DFT results

PBE gives the (010) surface plane of ZrHfO4 (Pmmn, #59) (7.1 Å thick film) a calculated band gap of 3.47 eV.
SCAN gives a neutral Sc-on-Al antisite in Sc2InAlN4 (P3m1) (32-atom cell) a calculated widest gap near the Fermi level of 2.199 eV and a calculated gap between filled and empty levels of 2.199 eV.
PBEsol gives a neutral Ta vacancy in rock-salt TaC (Fm-3m) (32-atom cell) a mean outward shift of the defect site's first shell of neighbours of 0.014 Å and a largest shift of a host atom of 0.062 Å.
PBE+D3(BJ) gives a two-dimensional crystal of ReMoS4 (Cm, #8) (1L) a work function of 4.46 eV.